Calculated properties

the gas-phase reaction SiHMe3 + H2O → SiHMe2(OH) + CH4 was studied in CCSD(T)//PBE0-D3(BJ) (remark: not checked against measurements; the barrier from the reactants' complex may be much higher), where its one-step activation enthalpy at 298 K relative to the separated reactants equals 197.7 kJ mol⁻¹.

Within r2SCAN+rVV10, monoclinic (P21/c) Hf0.5Zr0.5O2 with Ce on 3.12% of the cation sites (stress-free, one quasi-random Zr16Hf15CeO64 cell) is found to have a lattice angle β of 99.1 degrees and a unit-cell volume per cation site of 34.89 Å^3.

Within r2SCAN-D4//PBE0-D3(BJ), the gas-phase reaction La(SiH3)3 → La(SiH3)2 + SiH3 (remark: not checked against measurements) is found to have a bond dissociation enthalpy at 298 K of 208.3 kJ mol⁻¹.

a polar Pca2_1 Hf0.5Zr0.5O2(001) slab between the (110) faces of two tungsten electrodes shorted together (8 cation planes thick, ordered alloy, bcc W strained to fit the film, abrupt single-domain model, polarization counted from cubic fluorite, with Ta in place of all the outermost cations and 1/2 O added for each outermost cation at its top interface, polarized toward the top interface, planes counted from the interface that the polarization points away from) was studied in r2SCAN+rVV10 (remark: not checked against measurements), where its cation–anion polar displacement along the film normal in cation plane 2 equals 0.26 Å, its cation–anion polar displacement along the film normal in cation plane 3 equals 0.28 Å, its cation–anion polar displacement along the film normal in cation plane 4 equals 0.28 Å, its cation–anion polar displacement along the film normal in cation plane 5 equals 0.28 Å, its cation–anion polar displacement along the film normal in cation plane 6 equals 0.29 Å and its cation–anion polar displacement along the film normal in cation plane 7 equals 0.29 Å.

solid ruthenium 2,4-pentanedionate (Ru(C5H7O2)3) (molecular solid, space group P21/c, 4 f.u. per primitive cell, ordered approximation to the disordered crystal) was studied in PBE0-D4//rev-vdW-DF2 (remark: the same calculation in rev-vdW-DF2 missed its lab check on differences between like compounds; melting and decomposition are ignored; this method overstates metal-organics' vapor pressures, on average over tenfold; the crystal's vibrations may need more k-points), where its log10(p_vap/Pa) at 25 °C equals -3.5, its log10(p_vap/Pa) at 100 °C equals 1.0, its log10(p_vap/Pa) at 150 °C equals 3.1, its log10(p_vap/Pa) at 200 °C equals 4.7 and its sublimation temperature at 1 Torr vapor pressure equals 399 K.

Within r2SCAN-D4//ωB97X-D3(BJ), the gas-phase ion-pair formation e⁻ + GaMe(OAc) → GaMe⁺ + OAc⁻ + e⁻ (remark: not checked against measurements) is found to have a minimum energy thermochemically required for the reaction at 0 K of 7.88 eV.

the gas-phase dissociative electron attachment e⁻ + Te(iPr)2 → Te(iPr)⁻ + iPr was studied in PBE0-D3(BJ)//ωB97X-D3(BJ) (remark: not checked against measurements), where its minimum energy thermochemically required for the reaction at 0 K equals 0.28 eV.

Within PBEsol ΔSCF on r2SCAN+rVV10 geometries, a C atom (bonded to H and 2 C, and to Ru of the surface; one of 2 alike) of intact adsorbed Pt(MeCp)Me3 on clean RuAl(110) slab (at a coverage of 1.00/nm²) (remark: not checked against measurements; partly dissociated, with a bond stretched by over 18%; at best metastable, as a reacted form is lower) is found to have a core-level C 1s binding-energy shift (relative to C bonded to H, 2 C and Pt in gaseous Pt(MeCp)Me3, 1.41, 1.43 and 2.33 Å from its heavy neighbours, after adding the adsorbate-free surface's work function) of -1.64 eV.